gas-phase dissociation Hf(OEt)4 → Hf(OEt)3 + OEt
functional: ωB97M-V//ωB97X-D3(BJ)
remark: not checked against measurements; a structure keeps a stray imaginary mode
bond dissociation energy at 0 K: 5.07 eV

gas-phase atomization of MoCl to Mo + Cl
functional: r2SCAN-D4//ωB97X-D3(BJ)
remark: not checked against measurements
bond dissociation energy at 0 K: 3.77 eV

the gas-phase dissociation GeCl(NH2) → GeCl + NH2
functional: ωB97M-V//ωB97X-D3(BJ)
remark: not checked against measurements
bond dissociation energy at 0 K: 3.75 eV

reaction BrCN(g) → CBr(g) + N(g), parent molecule: cyanogen bromide
functional: B2GP-PLYP-D3(BJ)//ωB97X-D3(BJ)
remark: not checked against measurements
bond dissociation energy at 0 K: 8.06 eV